With r²SCAN+rVV10, we obtain for a free-standing (1̄01) slab of monoclinic (P21/c) HfO₂ with 8 cation layers (after adsorption of 3 NH₃ per 35 Å² on each of the two surfaces) (remark: not checked against measurements) a change from the bulk in the spacing between cation layers 1 and 2 (counted from the surface, mean of both faces) of -4.0 %, a change from the bulk in the spacing between cation layers 2 and 3 (counted from the surface, mean of both faces) of 2.6 %, a change from the bulk in the spacing between cation layers 3 and 4 (counted from the surface, mean of both faces) of 0.7 % and a change from the bulk in the spacing between cation layers 4 and 5 (counted from the surface, mean of both faces) of 0.3 %.
Calculations on EtSH adsorbed on α-cristobalite SiO2(101) with 4.9 OCH3 per nm² (molecular adsorption, coverage 0.61 nm⁻²) with r²SCAN+rVV10 (remark: distant slab atoms move, so it may depend on the cell's size; at best metastable, as a reacted form is lower in r2SCAN+rVV10) yield a net Bader charge on the adsorbate of 0.01 e and a vacuum level shift on adsorption of 0.14 eV.
With r²SCAN+rVV10, we obtain for the reaction Si-O + NH3 → Si-NH2 + H-O of one molecule with one Si-O bond in Zn₂SiO₄ with an amorphous structure (activated complex, typical bond of 1.64 Å, Si bonded to 4 O, leaving O to 1 Si and 2 Zn at 121° and 125° to it) (remark: a learned potential made the glass; other bonds change too; the highest of 2 saddles; a higher saddle may lie on the way) a distance from the attacked Si to the leaving O of 2.81 Å, a distance from the attacked Si to the molecule's N of 1.77 Å, a distance from the molecule's N to the transferred H of 1.44 Å and a distance from the leaving O to the transferred H of 1.04 Å.
With r²SCAN-D4/SMD//B3LYP-D4, we obtain for the aqueous cleavage of the W-O bond of WO2(OH)-OWO2OH (a cluster model of WO3) by HF (4 further explicit waters, etchant at 1 mol/L, a path on which the metal first binds the new group) (remark: this method missed its lab check; the metal has fewer neighbors than in many solids, so may react far more easily than its film; the metal may hold too few waters; ωB97M-V's barriers on metals are below measured ones; forms with a further bridge, which can be much lower, were left out) a Gibbs energy barrier at 25 °C (largest rise from the reactants or any minimum reached first) of 53.3 kJ/mol and a log10 of the Eyring rate per bond in s⁻¹ (25 °C, 1 mol/L of etchant) of 3.5.